Relaxed structures from a DFT study of these cases:
- a regular As-As bond with added N near the interface of Al2O3 on As-terminated In0.5Ga0.5As(001)
- a regular As-As bond near the interface of Al2O3 on As-terminated In0.5Ga0.5As(001)

They can include metastable forms and reference structures, such as a clean host or a free molecule. Learned potentials proposed many of the starting structures, and made any amorphous part.

A periodic cell (Al58As56Ga24H4In24NO81, charge +2, net moment 1 μB), relaxed in r2SCAN:
248
Lattice="11.849 0 0 0 11.7451 0 -0.5169 -0.4714 31.2563" pbc="T T T"
As 0.896 0.746 0.23
As 7.946 2.066 0.249
As 4.129 4.715 0.219
As 8.135 7.732 0.262
As 10.64 4.879 0.404
H 5.221 5.759 0.402
As 0.662 6.539 0.469
As 9.579 9.72 0.632
As 3.962 9.937 0.668
In 11.783 2.799 1.553
Ga 8.52 0.034 1.748
In 5.732 2.987 1.672
In 5.966 8.655 1.685
Ga 2.589 11.688 1.743
Ga 2.575 5.716 1.867
Ga 9.017 5.971 1.884
In 11.662 8.638 1.865
As 4.117 1.423 3.074
As 10.066 1.442 3.095
As 7.379 4.471 3.095
As 4.097 7.275 3.104
As 1.387 4.159 3.299
As 1.381 10.164 3.268
As 7.293 10.243 3.274
As 10.132 7.343 3.525
In 11.58 -0.057 4.641
Ga 8.675 2.891 4.569
In 5.705 5.816 4.629
In 5.637 -0.027 4.662
Ga 2.833 2.827 4.707
Ga 2.786 8.723 4.678
In 11.704 5.698 4.78
Ga 8.677 8.822 4.802
As 1.398 1.367 6.106
As 7.3 1.439 6.063
As 4.157 4.333 6.137
As 9.994 4.292 6.146
As 1.434 7.262 6.145
As 7.258 7.304 6.136
As 4.09 10.225 6.141
As 10.05 10.267 6.207
Ga 2.719 -0.074 7.615
Ga 8.642 -0.007 7.58
In 11.643 2.839 7.581
In 5.741 2.868 7.612
Ga 2.775 5.804 7.586
Ga 8.636 5.817 7.576
In 11.654 8.731 7.611
In 5.687 8.771 7.624
As 10.012 1.414 9.046
As 1.37 4.366 9.016
As 10 7.282 9.045
As 7.287 10.268 9.047
As 4.1 1.412 9.056
As 7.291 4.373 9.076
As 4.098 7.269 9.056
As 1.369 10.217 9.09
In 11.576 -0.066 10.523
In 5.699 -0.039 10.55
Ga 2.735 2.923 10.477
Ga 8.677 2.898 10.494
In 5.667 5.82 10.549
In 11.582 5.783 10.501
Ga 2.73 8.717 10.513
Ga 8.631 8.78 10.501
As 1.306 1.509 11.895
As 7.297 1.49 11.979
As 10.022 4.302 12.006
As 4.07 4.352 12.024
As 1.319 7.263 11.952
As 7.273 7.299 11.977
As 4.132 10.154 11.955
As 9.972 10.236 11.998
Ga 2.699 -0.023 13.175
Ga 8.637 0.031 13.441
Ga 2.645 5.814 13.444
Ga 8.613 5.779 13.388
In 11.544 8.694 13.416
In 11.622 2.884 13.544
In 5.757 2.963 13.504
In 5.708 8.716 13.533
As 1.256 10.402 14.621
As 4.03 1.381 14.668
As 9.94 7.185 14.868
As 3.962 7.271 14.917
As 7.336 10.302 14.904
As 10.008 1.44 15.044
As 1.314 4.393 15.049
As 7.268 4.502 15.042
Ga 2.734 9.128 16.027
In 5.454 -0.127 16.209
Ga 2.792 2.788 16.246
Ga 8.802 8.843 16.303
In 11.551 -0.202 16.432
Ga 8.592 2.947 16.454
In 5.475 5.85 16.541
In 11.502 5.866 16.515
N 3.98 10.216 17.006
As 0.781 8.101 17.414
As 1.741 0.986 17.611
As 6.718 7.963 17.584
H 8.299 0.272 17.661
As 7.209 1.328 17.747
As 4.569 3.625 17.655
As 10.648 9.539 17.899
As 10.023 4.464 18.242
As 4.82 9.378 18.338
H 1.163 7.869 18.864
Al 3.057 3.921 19.419
O 9.601 -0.261 19.739
O 1.447 4.621 19.764
Al -0.122 3.703 19.87
O 6.935 5.836 19.865
O 0.034 1.907 19.967
Al 8.696 5.639 19.996
Al 7.019 7.76 19.992
Al 1.624 1.013 20.069
Al 7.461 1.691 20.188
O 4.505 0.258 20.34
O 7.021 9.515 20.304
O 8.862 7.412 20.42
Al 10.416 1.021 20.498
O 9.134 2.297 20.514
O 2.81 2.405 20.476
O 3.86 5.097 20.578
Al 8.369 10.625 20.554
Al 5.648 10.731 20.629
O 6.069 2.715 20.726
Al 4.489 1.858 20.832
O 7.131 0.11 20.936
Al 5.512 5.684 20.897
Al 2.168 5.786 21.056
O 5.506 7.445 21.131
O 1.217 -0.2 21.23
O 2.677 7.459 21.432
O 11.183 3.803 21.599
O 8.783 4.906 21.632
O 0.417 6.347 21.612
Al 9.911 8.188 21.683
O -0.245 8.846 21.847
O 9.21 9.826 21.889
Al 9.353 3.264 22.027
Al 4.187 8.252 22.044
O 4.765 9.969 22.045
O 10.551 0.714 22.274
O 6.266 5.062 22.427
Al 1.127 7.803 22.413
Al 0.713 10.356 22.361
O 4.378 2.607 22.523
Al 6.183 3.267 22.476
O 2.007 4.73 22.532
O 7.806 2.499 22.648
Al 0.195 4.951 22.639
Al 2.749 3.222 22.922
Al 7.954 5.847 22.941
O 9.328 7.112 23.006
O 1.977 9.348 23.059
Al 9.785 10.799 23.235
Al 11.44 1.812 23.355
O 1.281 2.374 23.361
Al 4.818 10.914 23.596
O 5.913 0.696 23.741
O 10.118 2.956 23.687
O 4.13 7.66 23.752
O -0.383 10.698 23.813
O 8.507 -0.029 24.004
Al 7.501 1.421 24.014
O 1.26 7.252 24.121
O 3.562 0.455 24.153
O 7.124 7.025 24.228
O 6.119 3.093 24.325
O -0.381 5.119 24.333
O 8.327 4.801 24.404
O 6.167 9.961 24.39
Al 4.667 1.868 24.473
O 9.101 9.396 24.547
Al 8.84 7.674 24.631
Al 2.611 8.513 24.599
O 3.262 3.261 24.69
Al 5.437 7.143 24.806
Al 9.975 4.251 24.913
O 3.798 9.909 24.883
O -0.036 1.352 25.045
Al 7.753 10.403 24.973
Al 6.699 4.562 25.123
Al 1.518 2.323 25.272
O 5.153 5.439 25.299
Al 0.84 6.025 25.344
Al -0.107 -0.348 25.411
Al 3.045 -0.362 25.703
O 7.926 1.604 25.808
Al 3.649 4.584 25.861
O 2.499 5.846 25.969
O 9.594 6.906 25.964
Al 5.357 9.803 26.012
O 1.376 10.68 25.966
O 2.475 1.239 26.317
O 4.966 1.894 26.29
O 0.989 3.636 26.276
O 5.371 8.045 26.343
O 2.261 8.381 26.373
O 10.333 -0.037 26.489
O 9.881 3.401 26.456
Al 9.561 1.605 26.598
O 7.141 10.23 26.611
Al 6.586 2.256 26.773
O 6.835 4.02 26.769
O 0.318 6.641 26.939
O 4.438 11.047 26.913
Al 10.606 7.491 27.245
O 11.169 9.184 27.284
Al 1.156 9.495 27.376
O 3.547 3.798 27.483
Al 2.168 6.91 27.507
Al 3.524 1.979 27.561
Al 1.115 3.605 28.012
Al 10.637 10.757 28
Al 5.236 7.556 28.066
Al 9.71 3.65 28.299
O 3.861 6.466 28.272
Al 7.705 9.972 28.276
O 9.404 1.872 28.374
O 6.921 1.954 28.439
Al 6.775 4.771 28.364
O 6.612 6.509 28.441
O 8.402 8.412 28.376
O 0.472 11.065 28.407
O 1.87 2.081 28.641
O 11.363 4.054 28.709
O 1.704 5.242 28.717
O 1.782 8.371 28.725
O 9.068 11.06 28.742
Al 4.771 11.169 28.674
O 8.483 4.849 28.771
O 10.338 6.709 28.834
O 4.712 9.079 28.823
O 4.466 1.277 28.933
Al 3.645 4.832 29
O 6.56 11.112 29.044
Al 8.447 6.799 29.074
Al 8.032 0.757 29.22
O 5.446 4.034 29.248
O 2.974 10.978 29.188
Al -0.078 5.699 29.328
Al 1.556 0.414 29.359
Al 3.072 9.22 29.582
Al 5.696 2.291 29.71
H 9.473 9.439 30.456

A periodic cell (Al58As56Ga24H4In24NO81, charge +3), relaxed in r2SCAN:
248
Lattice="11.849 0 0 0 11.7451 0 -0.5169 -0.4714 31.2563" pbc="T T T"
As 7.954 2.071 0.234
As 4.112 4.702 0.183
As 0.581 6.509 0.228
As 8.276 7.786 0.193
As 0.914 0.698 0.272
As 10.607 4.802 0.299
H 5.199 5.742 0.404
As 9.701 9.781 0.61
As 3.722 9.494 0.939
In 6.19 8.878 1.409
In 11.805 2.804 1.542
In 5.676 2.954 1.607
Ga 8.57 0.072 1.737
Ga 2.44 5.753 1.67
Ga 9.064 5.929 1.824
In 11.723 8.553 1.792
Ga 2.534 11.604 1.85
As 3.849 7.592 2.655
As 4.113 1.381 3.05
As 7.354 4.467 2.987
As 10.061 1.504 3.089
As 1.399 4.215 3.238
As 1.225 10.18 3.327
As 7.34 10.28 3.25
As 10.141 7.322 3.466
Ga 2.825 2.838 4.632
Ga 8.643 2.916 4.564
In 5.85 5.811 4.637
Ga 2.69 8.751 4.633
In 5.64 -0.039 4.653
In 11.504 0.022 4.693
In 11.691 5.686 4.76
Ga 8.72 8.826 4.754
As 7.291 1.44 6.047
As 4.142 4.393 6.035
As 1.415 1.396 6.084
As 9.982 4.291 6.133
As 1.422 7.246 6.121
As 7.281 7.367 6.132
As 4.075 10.193 6.089
As 10.03 10.267 6.214
Ga 2.734 -0.086 7.581
Ga 8.624 -0.013 7.595
In 11.636 2.832 7.581
In 5.729 2.9 7.566
Ga 2.759 5.798 7.578
Ga 8.637 5.807 7.579
In 11.653 8.724 7.602
In 5.644 8.773 7.636
As 4.112 1.411 9.015
As 10.028 1.387 9.048
As 1.375 4.341 9.014
As 9.994 7.274 9.035
As 7.26 10.263 9.043
As 7.289 4.357 9.064
As 4.095 7.222 9.059
As 1.393 10.194 9.059
In 11.626 -0.092 10.517
Ga 2.737 2.872 10.48
Ga 8.682 2.873 10.493
In 11.563 5.75 10.498
Ga 2.712 8.665 10.514
Ga 8.606 8.765 10.493
In 5.705 -0.025 10.565
In 5.651 5.763 10.571
As 1.354 1.447 11.934
As 4.124 10.123 11.915
As 9.999 10.207 11.948
As 7.325 1.483 12.007
As 4.081 4.257 12.05
As 10.022 4.261 12.019
As 1.299 7.196 11.965
As 7.249 7.27 11.965
Ga 2.724 -0.122 13.238
Ga 8.751 0.038 13.42
Ga 2.62 5.696 13.449
Ga 8.566 5.732 13.378
In 11.481 8.619 13.408
In 5.671 8.7 13.514
In -0.202 2.835 13.556
In 5.744 2.875 13.593
As 1.215 10.291 14.609
As 4.175 1.128 14.781
As 7.442 10.244 14.767
As 9.873 7.113 14.872
As 3.891 7.232 14.868
As 10.086 1.409 15.12
As 1.384 4.21 15.132
As 7.226 4.517 15.087
Ga 2.504 8.879 16.086
In 5.839 -0.218 16.339
Ga 8.692 8.788 16.302
Ga 2.903 2.475 16.35
In 11.441 5.698 16.443
Ga 8.652 3.007 16.47
In -0.191 11.44 16.507
In 5.379 5.926 16.571
As 0.551 7.938 17.393
As 6.395 8.293 17.599
As 4.562 3.619 17.701
As 2.135 0.406 17.78
H 8.493 0.423 17.758
As 7.347 1.419 17.792
N 5.395 9.97 17.775
As 10.529 9.464 17.897
As 3.522 9.873 18.093
As 9.98 4.473 18.277
H 1.036 7.746 18.817
Al 3.026 3.956 19.43
O 9.638 -0.251 19.744
O 1.416 4.649 19.781
O 6.865 5.948 19.786
O 0.057 1.919 19.911
Al -0.141 3.718 19.887
Al 8.625 5.716 19.969
Al 6.9 7.871 19.957
Al 1.629 0.995 20.09
Al 7.489 1.756 20.232
O 4.577 0.315 20.3
O 6.96 9.616 20.301
O 8.779 7.486 20.392
Al 10.443 1.038 20.496
O 9.174 2.322 20.535
O 2.792 2.429 20.477
Al 8.376 10.664 20.538
O 3.828 5.146 20.569
O 6.082 2.776 20.716
Al 5.701 10.839 20.721
Al 4.497 1.922 20.776
Al 5.472 5.755 20.872
O 7.188 0.179 20.996
Al 2.134 5.813 21.075
O 5.436 7.516 21.122
O 1.201 -0.144 21.316
O 2.625 7.483 21.462
O 11.186 3.807 21.627
O 8.744 4.942 21.592
O 0.384 6.345 21.671
Al 9.875 8.219 21.654
O -0.27 8.861 21.849
O 9.182 9.851 21.883
Al 9.354 3.313 22.027
Al 4.119 8.31 22.059
O 4.738 10.028 22.054
O 10.551 0.72 22.279
O 6.245 5.117 22.393
Al 0.697 10.362 22.381
O 4.378 2.627 22.499
Al 6.165 3.317 22.464
Al 1.078 7.81 22.453
O 7.795 2.548 22.637
O 2.021 4.759 22.553
Al 0.21 4.94 22.695
Al 2.75 3.236 22.907
Al 7.928 5.874 22.925
O 9.293 7.135 22.974
O 1.969 9.356 23.073
Al 9.782 10.834 23.211
Al 11.439 1.834 23.346
O 1.269 2.423 23.358
Al 4.797 10.941 23.616
O 5.91 0.714 23.73
O 10.108 2.974 23.696
O 4.098 7.691 23.769
O 11.443 10.677 23.825
O 8.498 -0.012 23.992
Al 7.503 1.443 23.988
O 3.554 0.465 24.177
O 7.106 7.041 24.246
O 1.177 7.316 24.195
O 6.097 3.127 24.313
O 8.308 4.826 24.397
O -0.383 5.124 24.392
O 6.14 9.979 24.401
Al 4.667 1.881 24.465
O 9.081 9.411 24.547
Al 8.841 7.69 24.605
Al 2.58 8.536 24.624
O 3.262 3.251 24.687
Al 5.414 7.17 24.812
Al 9.952 4.265 24.927
O 3.785 9.922 24.911
Al 7.737 10.422 24.949
O -0.01 1.329 25.01
Al 6.671 4.591 25.119
Al 1.531 2.306 25.269
O 5.115 5.465 25.302
Al -0.101 -0.359 25.405
Al 0.744 6.109 25.437
Al 3.032 -0.366 25.73
O 7.944 1.624 25.785
Al 3.604 4.591 25.851
O 9.678 6.942 25.904
O 2.423 5.834 25.99
Al 5.345 9.821 26.028
O 1.371 10.652 25.977
O 2.475 1.223 26.341
O 4.989 1.833 26.276
O 1.002 3.562 26.325
O 5.366 8.066 26.368
O 2.253 8.354 26.404
O 10.386 0.007 26.529
O 9.864 3.42 26.472
Al 9.568 1.629 26.601
O 7.142 10.26 26.601
Al 6.597 2.25 26.751
O 6.809 4.022 26.759
O 4.381 10.979 27.004
O 0.271 6.626 27.151
Al 10.363 7.667 27.33
O 11.191 9.238 27.338
Al 1.179 9.476 27.416
O 3.602 3.763 27.453
Al 2.222 6.896 27.535
Al 3.564 1.946 27.553
Al 10.726 10.835 28.045
Al 1.136 3.532 28.05
Al 5.239 7.552 28.081
O 8.562 8.375 28.165
Al 7.785 9.952 28.22
Al 9.72 3.653 28.331
Al 6.769 4.775 28.348
O 3.899 6.431 28.257
O 6.935 1.902 28.409
O 9.424 1.868 28.389
O 6.638 6.531 28.44
O 0.586 11.059 28.455
O 1.933 2.042 28.703
O -0.466 4.08 28.663
O 1.78 5.181 28.685
O 9.118 11.046 28.747
O 8.465 4.839 28.758
O 10.261 6.706 28.831
O 1.832 8.352 28.767
Al 4.798 11.103 28.753
O 4.493 1.229 28.935
O 4.732 9.015 28.947
Al 3.657 4.787 28.972
Al -0.026 5.809 28.954
Al 8.44 6.783 29.048
O 6.61 11.026 29.061
Al 8.06 0.737 29.215
O 5.47 4.01 29.244
Al 1.655 0.381 29.46
O 3.076 10.908 29.475
Al 5.723 2.264 29.682
Al 3.102 9.12 29.724
H 9.596 9.511 30.435

A periodic cell (Al58As56Ga24H4In24NO81, charge +3), relaxed in r2SCAN:
248
Lattice="11.849 0 0 0 11.7451 0 -0.5169 -0.4714 31.2563" pbc="T T T"
As 7.943 2.07 0.22
As 4.119 4.719 0.187
As 0.599 6.524 0.227
As 8.29 7.794 0.202
As 0.928 0.703 0.287
As 10.624 4.824 0.311
H 5.201 5.768 0.388
As 9.714 9.794 0.611
As 3.74 9.495 0.943
In 6.213 8.904 1.4
In -0.025 2.82 1.54
In 5.696 2.978 1.593
Ga 8.577 0.088 1.732
Ga 2.454 5.769 1.676
Ga 9.087 5.949 1.837
In 11.75 8.575 1.782
Ga 2.563 11.619 1.852
As 3.866 7.602 2.675
As 4.139 1.407 3.047
As 7.376 4.484 2.989
As 10.073 1.523 3.086
As 1.416 4.23 3.245
As 1.25 10.198 3.329
As 7.357 10.295 3.259
As 10.173 7.349 3.468
Ga 2.855 2.861 4.631
Ga 8.666 2.939 4.565
In 5.872 5.85 4.617
Ga 2.713 8.774 4.639
In 5.663 -0.009 4.651
In 11.53 0.048 4.683
In 11.719 5.713 4.762
Ga 8.753 8.849 4.754
As 4.179 4.419 6.032
As 1.445 1.415 6.085
As 7.318 1.461 6.053
As 10.012 4.314 6.136
As 1.453 7.269 6.131
As 7.324 7.378 6.131
As 4.098 10.226 6.095
As 10.067 10.289 6.216
Ga 2.757 -0.057 7.595
Ga 8.659 0.009 7.59
In 5.763 2.931 7.568
In 11.675 2.86 7.574
Ga 2.806 5.825 7.573
Ga 8.68 5.827 7.593
In 5.697 8.808 7.609
In 11.691 8.752 7.609
As 4.152 1.435 9.025
As 10.063 1.41 9.039
As 1.421 4.365 9.005
As 4.153 7.266 9.035
As 7.314 10.274 9.043
As 7.331 4.373 9.08
As 10.044 7.298 9.053
As 1.418 10.223 9.088
In 11.625 -0.066 10.539
Ga 2.777 2.907 10.479
Ga 8.73 2.879 10.502
In 11.634 5.779 10.503
Ga 2.785 8.698 10.505
Ga 8.657 8.787 10.512
In 5.749 -0.019 10.552
In 5.712 5.829 10.555
As 1.381 1.472 11.92
As 4.194 10.137 11.938
As 7.381 1.45 12.012
As 4.121 4.339 12.013
As 10.084 4.278 12.003
As 1.4 7.226 11.953
As 7.31 7.304 11.994
As 10.012 10.228 12.012
Ga 2.777 -0.081 13.211
Ga 8.666 5.77 13.377
In 11.618 8.677 13.379
Ga 8.742 0.02 13.537
In 5.815 2.948 13.475
Ga 2.696 5.752 13.484
In -0.165 2.853 13.555
In 5.744 8.723 13.566
As 1.333 10.323 14.642
As 4.152 1.329 14.658
As 10.076 7.123 14.814
As 4.034 7.217 14.947
As 7.349 4.455 15.009
As 7.421 10.209 14.992
As 10.145 1.41 15.134
As 1.407 4.275 15.109
Ga 2.606 8.865 16.091
In 5.748 0.032 16.258
Ga 2.892 2.602 16.314
Ga 8.94 8.667 16.348
Ga 8.734 3.009 16.482
In 11.538 5.743 16.51
In -0.121 11.473 16.525
In 5.561 5.765 16.559
As 6.976 7.765 17.499
As 0.733 7.971 17.471
As 3.844 10.427 17.607
H 8.442 0.408 17.745
As 4.564 3.591 17.735
As 2.084 0.648 17.777
As 7.352 1.464 17.779
As 10.697 9.494 17.962
As 10.012 4.482 18.266
H 1.253 7.795 18.88
N 4.556 9.73 19.019
Al 3.016 3.955 19.471
O 9.54 -0.29 19.761
O 1.397 4.642 19.776
O 6.849 5.864 19.838
O 0.044 1.878 19.943
Al -0.14 3.675 19.901
Al 8.613 5.689 19.987
Al 6.891 7.823 19.953
Al 1.672 1.001 20.173
Al 7.432 1.734 20.246
O 6.922 9.546 20.238
O 8.773 7.44 20.419
Al 5.376 10.668 20.445
O 4.299 0.329 20.467
Al 10.403 0.989 20.482
O 9.138 2.292 20.514
O 2.752 2.501 20.623
O 3.807 5.133 20.603
Al 8.227 10.658 20.551
O 6.037 2.781 20.733
O 6.982 0.146 20.841
Al 4.467 1.925 20.881
Al 5.461 5.708 20.917
Al 2.1 5.806 21.092
O 5.437 7.459 21.134
O 1.157 -0.182 21.313
O 2.582 7.474 21.461
O 11.164 3.785 21.624
O 8.737 4.905 21.604
O 0.348 6.33 21.669
Al 9.811 8.224 21.677
O -0.329 8.848 21.864
O 9.099 9.852 21.889
Al 9.337 3.27 22.02
Al 4.106 8.27 22.028
O 4.671 9.97 22.031
O 10.51 0.696 22.269
O 6.239 5.087 22.442
Al 0.649 10.341 22.392
Al 6.167 3.295 22.495
Al 1.031 7.796 22.461
O 7.776 2.49 22.617
O 4.386 2.64 22.569
O 1.982 4.747 22.564
Al 0.175 4.927 22.696
Al 2.711 3.208 22.86
Al 7.924 5.843 22.934
O 9.252 7.122 22.995
O 1.899 9.335 23.094
Al 9.743 10.834 23.195
Al 11.416 1.799 23.338
O 1.241 2.388 23.336
Al 4.781 10.92 23.551
O 5.888 0.697 23.742
O 10.085 2.938 23.69
O 4.061 7.657 23.755
O 11.397 10.672 23.828
O 8.467 -0.029 23.998
Al 7.474 1.429 24.007
O 3.53 0.445 24.154
O 1.145 7.279 24.195
O 6.122 3.097 24.345
O 7.077 6.977 24.294
O 8.305 4.793 24.395
O 11.437 5.097 24.393
O 6.107 9.948 24.374
Al 4.638 1.864 24.457
Al 8.804 7.665 24.632
Al 2.553 8.512 24.611
O 9.045 9.383 24.56
O 3.212 3.229 24.68
Al 5.37 7.141 24.809
Al 9.935 4.225 24.922
O 3.753 9.9 24.893
Al 7.697 10.395 24.932
O -0.031 1.316 25.008
Al 6.657 4.607 25.112
Al 1.515 2.295 25.253
O 5.073 5.434 25.297
Al -0.127 -0.37 25.404
Al 0.719 6.077 25.439
Al 3.008 -0.383 25.703
O 7.929 1.606 25.797
Al 3.567 4.563 25.84
O 9.652 6.917 25.923
O 2.398 5.816 25.997
Al 5.303 9.802 25.997
O 1.344 10.641 25.979
O 2.452 1.204 26.329
O 4.962 1.829 26.273
O 0.976 3.547 26.319
O 5.327 8.047 26.36
O 2.224 8.339 26.397
O 10.37 -0.005 26.535
O 9.849 3.397 26.474
Al 9.549 1.609 26.607
O 7.101 10.237 26.586
Al 6.574 2.261 26.728
O 6.797 4.033 26.756
O 4.352 10.962 26.989
O 0.249 6.606 27.157
Al 10.352 7.649 27.334
O 11.173 9.222 27.342
Al 1.16 9.465 27.41
Al 3.541 1.928 27.538
O 3.572 3.745 27.451
Al 2.205 6.887 27.527
Al 1.115 3.515 28.043
Al 10.705 10.818 28.044
Al 5.219 7.541 28.073
O 8.54 8.366 28.17
Al 7.758 9.942 28.199
Al 9.699 3.641 28.321
Al 6.751 4.768 28.349
O 3.878 6.422 28.26
O 6.911 1.901 28.391
O 9.402 1.856 28.395
O 6.619 6.524 28.452
O 0.561 11.042 28.467
O 1.908 2.024 28.697
O 11.362 4.066 28.665
O 1.76 5.159 28.69
O 9.091 11.033 28.737
Al 4.777 11.091 28.732
O 8.448 4.827 28.769
O 10.245 6.697 28.843
O 1.819 8.342 28.765
O 4.468 1.216 28.927
Al -0.041 5.794 28.947
O 4.72 9.005 28.944
Al 3.634 4.775 28.961
Al 8.424 6.775 29.046
O 6.59 11.025 29.047
Al 8.031 0.726 29.192
O 5.446 4 29.238
Al 1.64 0.367 29.451
O 3.059 10.895 29.471
Al 5.701 2.252 29.659
Al 3.091 9.11 29.716
H 9.593 9.527 30.433

A periodic cell (Al58As56Ga24H4In24NO81, charge +3), relaxed in r2SCAN:
248
Lattice="11.849 0 0 0 11.7451 0 -0.5169 -0.4714 31.2563" pbc="T T T"
As 7.952 2.082 0.235
As 4.115 4.725 0.192
As 0.594 6.534 0.232
As 8.281 7.804 0.205
As 0.91 0.712 0.283
As 10.615 4.836 0.31
H 5.2 5.772 0.389
As 9.708 9.8 0.614
As 3.728 9.504 0.956
In 6.201 8.909 1.408
In 11.81 2.831 1.541
In 5.685 2.988 1.609
Ga 8.574 0.096 1.74
Ga 2.447 5.78 1.679
Ga 9.074 5.957 1.837
In 11.739 8.584 1.791
Ga 2.543 11.633 1.856
As 3.854 7.611 2.683
As 4.118 1.42 3.046
As 7.36 4.504 2.988
As 10.061 1.539 3.086
As 1.401 4.245 3.24
As 1.232 10.214 3.331
As 7.343 10.312 3.254
As 10.155 7.361 3.466
In 5.644 0.004 4.648
Ga 2.836 2.882 4.632
Ga 8.647 2.959 4.561
In 5.842 5.882 4.601
Ga 2.696 8.793 4.641
In 11.513 0.067 4.687
In 11.704 5.728 4.761
Ga 8.737 8.868 4.751
As 7.292 1.485 6.04
As 4.155 4.45 6.02
As 1.421 1.443 6.078
As 9.987 4.336 6.125
As 1.428 7.295 6.122
As 7.295 7.407 6.114
As 4.079 10.244 6.09
As 10.042 10.314 6.21
Ga 2.733 -0.033 7.579
Ga 8.63 0.038 7.582
In 11.646 2.886 7.57
In 5.735 2.956 7.555
Ga 2.78 5.858 7.566
Ga 8.649 5.857 7.571
In 5.674 8.829 7.612
In 11.669 8.78 7.604
As 10.027 1.445 9.027
As 4.113 1.466 9.002
As 1.382 4.409 8.988
As 4.121 7.295 9.034
As 10.011 7.328 9.029
As 7.283 10.309 9.035
As 7.296 4.414 9.052
As 1.391 10.262 9.07
Ga 2.731 2.939 10.448
In 5.707 0.017 10.536
In 11.599 -0.028 10.52
Ga 8.688 2.929 10.477
In 11.592 5.819 10.494
Ga 2.754 8.743 10.493
Ga 8.637 8.822 10.493
In 5.671 5.841 10.55
As 1.325 1.539 11.899
As 1.363 7.27 11.93
As 4.151 10.183 11.93
As 7.329 1.516 11.969
As 4.085 4.333 11.993
As 10.043 4.316 11.992
As 7.285 7.325 11.958
As 9.992 10.266 11.982
Ga 2.74 0.005 13.178
Ga 2.648 5.753 13.425
Ga 8.633 5.809 13.362
In 11.599 8.728 13.371
Ga 8.675 0.066 13.454
In 5.744 2.934 13.499
In 5.726 8.741 13.523
In -0.224 2.899 13.57
As 1.228 10.486 14.598
As 4.058 1.367 14.712
As 10.018 7.189 14.803
As 3.933 7.265 14.848
As 7.362 10.327 14.885
As 7.281 4.495 15.005
As 10.036 1.452 15.098
As 1.351 4.353 15.088
Ga 2.637 9.116 15.959
Ga 8.93 8.898 16.184
In 5.444 -0.191 16.258
Ga 2.744 2.661 16.361
Ga 8.589 2.953 16.48
In 5.457 5.785 16.494
In 11.514 5.851 16.501
In -0.151 -0.078 16.558
N 4.212 9.851 16.875
As 0.765 8.107 17.391
As 7.056 7.824 17.511
H 8.306 0.27 17.667
As 2.082 0.691 17.691
As 4.55 3.61 17.692
As 7.201 1.309 17.775
As 4.779 8.505 17.836
As 10.667 9.575 17.854
As 9.989 4.507 18.257
H 1.205 7.927 18.83
Al 3.024 3.932 19.447
O 9.602 -0.249 19.72
O 1.415 4.637 19.8
Al -0.162 3.732 19.896
O 6.864 5.884 19.894
Al 1.563 1.029 20.034
O -0.007 1.941 19.977
Al 8.63 5.674 19.997
Al 6.963 7.801 19.99
Al 7.462 1.7 20.217
O 6.915 9.601 20.186
O 4.602 0.251 20.312
O 8.791 7.453 20.442
Al 10.397 1.034 20.5
O 9.125 2.314 20.533
O 2.787 2.418 20.537
Al 8.37 10.62 20.502
O 3.822 5.119 20.608
O 6.064 2.715 20.738
Al 4.479 1.857 20.805
Al 5.73 10.826 20.838
Al 5.459 5.724 20.937
O 7.212 0.131 21.053
Al 2.131 5.791 21.099
O 1.18 -0.169 21.245
O 5.458 7.5 21.151
O 2.634 7.466 21.481
O 11.152 3.828 21.633
O 8.73 4.917 21.626
O 0.387 6.342 21.687
Al 9.879 8.191 21.695
O -0.275 8.851 21.858
O 9.155 9.821 21.871
Al 9.335 3.288 22.041
Al 4.131 8.273 22.094
O 4.753 9.989 22.106
O 10.513 0.701 22.278
Al 0.697 10.364 22.358
O 4.374 2.571 22.529
Al 6.157 3.271 22.483
O 6.223 5.074 22.454
Al 1.078 7.807 22.466
O 1.998 4.726 22.57
O 7.788 2.52 22.668
Al 0.189 4.933 22.706
Al 2.726 3.185 22.874
Al 7.919 5.844 22.953
O 9.293 7.105 23.007
O 1.963 9.356 23.078
Al 9.765 10.826 23.195
Al 11.421 1.8 23.354
O 1.254 2.369 23.35
O 5.896 0.677 23.746
O 10.106 2.953 23.703
Al 4.786 10.91 23.666
O 4.088 7.666 23.797
O 11.434 10.677 23.809
O 8.488 -0.039 24.008
Al 7.488 1.413 24.01
O 3.538 0.431 24.196
O 1.165 7.314 24.208
O 6.088 3.083 24.338
O 7.095 7.019 24.264
O 8.298 4.801 24.421
O -0.397 5.115 24.405
O 6.138 9.951 24.434
Al 4.644 1.856 24.471
Al 8.829 7.666 24.63
Al 2.565 8.526 24.642
O 9.076 9.386 24.551
O 3.236 3.22 24.682
Al 5.405 7.141 24.841
Al 9.945 4.24 24.937
O 3.778 9.894 24.94
O -0.028 1.309 25.024
Al 7.738 10.396 24.974
Al 6.654 4.56 25.125
Al 1.522 2.282 25.269
O 5.098 5.434 25.314
Al -0.116 -0.383 25.404
Al 0.732 6.1 25.448
O 7.933 1.595 25.802
Al 3.578 4.562 25.848
Al 3.018 11.355 25.753
O 9.662 6.923 25.931
O 2.41 5.816 25.996
O 1.355 10.623 25.981
Al 5.345 9.794 26.062
O 4.97 1.807 26.287
O 0.994 3.539 26.327
O 2.458 1.198 26.355
O 5.362 8.04 26.393
O 2.243 8.335 26.421
O 10.374 -0.02 26.535
O 9.857 3.394 26.48
Al 9.56 1.604 26.61
O 7.141 10.237 26.626
Al 6.581 2.228 26.755
O 6.798 3.999 26.768
O 4.373 10.957 27.025
O 0.26 6.611 27.163
Al 10.351 7.649 27.352
O 11.18 9.219 27.357
Al 1.167 9.455 27.432
O 3.587 3.743 27.456
Al 2.213 6.875 27.548
Al 3.55 1.927 27.562
Al 1.127 3.514 28.052
Al 5.231 7.529 28.105
Al 10.719 10.819 28.055
O 8.555 8.356 28.188
Al 7.779 9.933 28.247
Al 9.713 3.635 28.333
O 3.889 6.412 28.269
O 9.418 1.849 28.398
O 6.924 1.878 28.412
Al 6.761 4.753 28.357
O 6.631 6.509 28.464
O 0.579 11.043 28.465
O 1.925 2.027 28.712
O -0.474 4.062 28.671
O 1.77 5.162 28.689
O 8.457 4.816 28.769
O 10.252 6.684 28.848
O 1.825 8.335 28.784
O 9.111 11.033 28.761
Al 4.789 11.088 28.773
O 4.481 1.213 28.948
Al 3.649 4.767 28.975
Al -0.033 5.79 28.965
O 4.724 8.995 28.966
Al 8.433 6.762 29.066
O 6.601 11.007 29.084
Al 8.055 0.726 29.225
O 5.457 3.988 29.246
Al 1.647 0.368 29.469
O 3.066 10.892 29.489
Al 5.717 2.246 29.686
Al 3.094 9.105 29.739
H 9.601 9.524 30.439
